GGA-PBEsol gives the (010) surface plane of BaAgSbSe3 (P21/m) (6.3 Å thick layer) an average nearest-neighbour interatomic distance of 2.686 Å, a film thickness (nucleus to nucleus) of 5.009 Å and a separation of the closest pair of atoms of 2.504 Å. HSE predicts that the (110) surface plane of ordered PbSe0.8Te0.2 (I4/mmm) (12.4 Å thick layer) has an average nearest-neighbour interatomic distance of 2.901 Å, a film thickness (nucleus to nucleus) of 9.915 Å and a separation of the closest pair of atoms of 2.842 Å. r²SCAN predicts that the (110) surface plane of Ti3Co5Al2 (P4/mmm) (6.2 Å thick layer) (remark: doubtful) has an average nearest-neighbour interatomic distance of 2.466 Å, a film thickness (nucleus to nucleus) of 4.296 Å and a separation of the closest pair of atoms of 2.390 Å. r²SCAN predicts that the (100) surface of CaAg2SiSe4 (I222) (10.6 Å film) has an average nearest-neighbour interatomic distance of 2.478 Å, a film thickness (nucleus to nucleus) of 9.849 Å and a separation of the closest pair of atoms of 2.283 Å.